Simulation summary

According to rev-vdW-DF2//r2SCAN+rVV10, the reaction [C4H9S]* + Hf(NMe2)4 → NMe2* + [C4H9S]Hf(NMe2)3 (Hf(NMe2)4 = tetrakis(dimethylamido)hafnium) at a full inhibitor layer of butanethiol (bound by BuSH → C4H9S* + H*; 0.8 per nm²) on bare amorphous HfO₂ surface (surface cell area 1.19 nm²) (remark: not checked against measurements; in the adsorbed product the ligand only bridges to the surface; one patch of a glass that a learned potential made) has an adsorbed-product state energy with respect to the isolated reactants of -0.75 eV.
At the optB88-vdW//r2SCAN+rVV10 level, the reaction HfCl4 → HfCl3* + Cl* at a full inhibitor layer of butyltrihydroxysilane (bound by Si(nBu)(OH)3 → SiC4H11O3* + ½ H2; 5.1 per nm²) on clean (0001) surface of ruthenium (surface cell area 1.57 nm²) (remark: not checked against measurements; the inhibitors move aside, over an unknown barrier) shows an adsorbed-product state energy with respect to the isolated reactants of -0.30 eV.
According to optB88-vdW//r2SCAN+rVV10, the reaction [C4H9S]* + MoOCl4 → Cl* + [C4H9S]MoOCl3* at a full inhibitor layer of butanethiol (bound by BuSH → C4H9S* + ½ H2; 6.1 per nm²) on clean (110) surface of tungsten (surface cell area 1.48 nm²) (remark: not checked against measurements) has an adsorbed-product state energy with respect to the isolated reactants of -0.09 eV and a reaction energy to the fully separated products, referenced to the separated reactants of 2.17 eV.
According to r2SCAN+rVV10, the reaction CoCp(CO)2 → Co(CO)2* + C5H5* (CoCp(CO)2 = dicarbonyl(cyclopentadienyl)cobalt) at a full inhibitor layer of (dimethylamino)trimethylsilane (bound by SiMe3(NMe2) → SiC5H14N* + ½ H2; 2.0 per nm²), less one molecule per cell, on clean (0001) surface of cobalt (surface cell area 1.47 nm²) (remark: not checked against measurements; other bonds change too) has an adsorbed-product state energy with respect to the isolated reactants of -2.65 eV.
According to ωB97M-V//r2SCAN+rVV10, the reaction OMe* + MoOCl4 → Cl* + MoOCl3(OMe) on α-cristobalite SiO2(101) with 4.9 OCH3 per nm² (1.63 nm² cell) (remark: not checked against measurements) has an adsorbed-product state energy with respect to the isolated reactants of -0.40 eV, a reaction energy to the fully separated products, referenced to the separated reactants of 0.07 eV and a product desorption energy of 0.48 eV.
At the HSE06-D3(BJ)//r2SCAN+rVV10 level, the reaction Ru(C6H6)(chd·H)* + H2 → RuH(C6H6)* + chd·H2 on Si(100)-(2×1), with one H on each dimer atom, carrying the product of Si-H* + Ru(C6H6)(chd) → Si-Ru(C6H6)(chd·H)* (surface cell area 1.18 nm²) (remark: not checked against measurements) shows a reaction energy to the fully separated products, referenced to the separated reactants of -0.61 eV.
According to rev-vdW-DF2//r2SCAN+rVV10, the reaction [C2H4S2]H* + Ru(EtCp)2 → [C2H4S2]Ru(EtCp)* + EtCpH (Ru(EtCp)2 = bis(ethylcyclopentadienyl)ruthenium) at a full inhibitor layer of 1,2-ethanedithiol (bound by ethanedithiol + NH2* → C2H5S2* + NH3; 3.4 per nm²), less one molecule per cell, on amorphous Si₃N₄ surface with 4.3 NH₂ nm⁻² and 4.3 NH nm⁻² (surface cell area 1.16 nm²) (remark: not checked against measurements; its edge-sharing tetrahedra may be unusually reactive; one patch of a glass that a learned potential made; the reference layer relaxed to a lower form; the slab has a lower form) has an adsorbed-product state energy with respect to the isolated reactants of -0.28 eV and a reaction energy to the fully separated products, referenced to the separated reactants of 1.73 eV.
At the optB88-vdW//r2SCAN+rVV10 level, the reaction [C4H9O3P]H* + MoO2Cl2 → [C4H9O3P]MoO2Cl* + HCl at a full inhibitor layer of butylphosphonic acid (bound by BuPO3H2 → PC4H10O3* + ½ H2; 4.8 per nm²) on clean (111) surface of platinum (surface cell area 1.67 nm²) (remark: not checked against measurements; a chelated product may be lower) shows an adsorbed-product state energy with respect to the isolated reactants of 0.09 eV and a reaction energy to the fully separated products, referenced to the separated reactants of 0.39 eV.
At the r2SCAN+rVV10 level, the reaction N-H* + MoF6 → N-MoF5* + HF on TiN(111) surface with 1 ML of NH at the lattice positions of the next N layer (surface cell area 0.93 nm²) (remark: not checked against measurements) shows an adsorbed-product state energy with respect to the isolated reactants of -2.00 eV, a reaction energy to the fully separated products, referenced to the separated reactants of -1.34 eV and a product desorption energy of 0.66 eV.
At the optB88-vdW//r2SCAN+rVV10 level, the reaction N-H* + Ru(PhEt)(Et-chd) → N-Ru(PhEt)(Et-chd·H)* (Ru(PhEt)(Et-chd) = (1-ethyl-1,4-cyclohexadiene)(ethylbenzene)ruthenium) on amorphous Si₂N₂O surface model with NH₂, OH and NH groups at respective areal densities of 1.7, 3.4 and 3.4 nm⁻² (surface cell area 1.18 nm²) (remark: not checked against measurements; its edge-sharing tetrahedra may be unusually reactive; one patch of a glass that a learned potential made; the slab has a lower form) shows an adsorbed-product state energy with respect to the isolated reactants of 0.04 eV.
According to rev-vdW-DF2//r2SCAN+rVV10, the reaction RuCp2 → C10H9Ru* + H* (by C-H scission, and then H2O leaves to the gas, taking the surface's OH with it; RuCp2 = bis(cyclopentadienyl)ruthenium) on amorphous MoO3 with 4.1 OH per nm² (a model of molybdenum's native oxide) (1.46 nm² cell) (remark: not checked against measurements; a structure isn't fully relaxed; one patch of a glass that a learned potential made) has a reaction energy to the fully separated products, referenced to the separated reactants of 0.77 eV.
According to RPBE//r2SCAN+rVV10, the reaction Mo(CO)6 → Mo(CO)5* + CO* on clean (010) surface of orthorhombic NiSi (Pnma, b < a and b < c) (surface cell area 1.13 nm²) (remark: not checked against measurements; the slab has a lower form) has an adsorbed-product state energy with respect to the isolated reactants of -0.08 eV.
According to rev-vdW-DF2//r2SCAN+rVV10, the reaction [C7H5O2]* + HfCl4 → Cl* + [C7H5O2]HfCl3* at a full inhibitor layer of benzoic acid (bound by PhCOOH → C7H5O2* + ½ H2; 5.4 per nm²) on clean (111) surface of copper (surface cell area 1.48 nm²) (remark: not checked against measurements; a chelated product may be lower; includes a rearrangement of the surface) has an adsorbed-product state energy with respect to the isolated reactants of -0.41 eV.
According to optB88-vdW//r2SCAN+rVV10, the reaction MoCl5 → MoCl4* + Cl* at a full inhibitor layer of ethanol (bound by EtOH + OH* → C2H5O* + H2O; 4.5 per nm²) on m-ZrO₂(1̄11) hydroxylated with 4.5 bridging OH nm⁻² (surface cell area 1.33 nm²) (remark: not checked against measurements; in the adsorbed product the ligand only bridges to the surface) has an adsorbed-product state energy with respect to the isolated reactants of -1.07 eV.
At the HSE06-D3(BJ)//r2SCAN+rVV10 level, the reaction [C6H6N]* + GaCl3 → Cl* + [C6H6N]GaCl2 at a full inhibitor layer of aniline (bound by aniline + OH* → C6H6N* + H2O; 4.5 per nm²) on amorphous Al₂O₃ with 7.2 OH/nm² (surface cell area 1.11 nm²) (remark: not checked against measurements; one patch of a glass that a learned potential made; the slab has a lower form) shows a reaction energy to the fully separated products, referenced to the separated reactants of 0.27 eV.
At the r2SCAN+rVV10 level, the reaction AlMe3 → AlMe2* + Me* (AlMe3 = trimethylaluminium) on disordered RuO2 layer on Ru(0001), with 3.8 OH per nm² (a model of ruthenium's native oxide) (1.57 nm² cell) (remark: not checked against measurements; one patch of a glass that a learned potential made) shows an adsorbed-product state energy with respect to the isolated reactants of -2.56 eV.
At the optB88-vdW//r2SCAN+rVV10 level, the reaction Ge-H* + Ru(tmm)(CO)3 → Ge-Ru(CO)3(tmm·H)* (Ru(tmm)(CO)3 = tricarbonyl(trimethylenemethane)ruthenium) at a full inhibitor layer of (dimethylamino)trimethylsilane (bound by SiMe3(NMe2) + H* → SiC3H9* + C2H7N; 3.3 per nm²), less one molecule per cell, on Si₀.₅Ge₀.₅(100):OH,H with OH on Si and H on Ge in each dimer, alternating sides along the row (surface cell area 1.22 nm²) (remark: not checked against measurements; one random arrangement of the alloy) shows an adsorbed-product state energy with respect to the isolated reactants of 0.68 eV.
According to rev-vdW-DF2//r2SCAN+rVV10, the reaction Ge-H* + SiCl4 → Ge-Cl* + SiHCl3 on Ge(100)-(2×1), with one H on each dimer atom (1.28 nm² cell) (remark: not checked against measurements) has an adsorbed-product state energy with respect to the isolated reactants of -0.25 eV, a reaction energy to the fully separated products, referenced to the separated reactants of -0.01 eV and a product desorption energy of 0.24 eV.